DFT (LDA) run on germanium-doped wurtzite Zn0.67Mg0.33O (2.08% of the cation sites) with 2.08% compensating cation vacancies, zero stress, single Zn30Mg16GeO48 SQS, monodomain state (remark: the same calculation in r2SCAN+rVV10 missed its lab check) finished: piezoelectric charge constant d33 = 16.1 pm/V, piezoelectric charge constant d31 = -7.1 pm/V, piezoelectric charge constant d15 = -11.6 pm/V, piezoelectric strain coefficient d33,f of a laterally clamped film, along c = 7.87 pm/V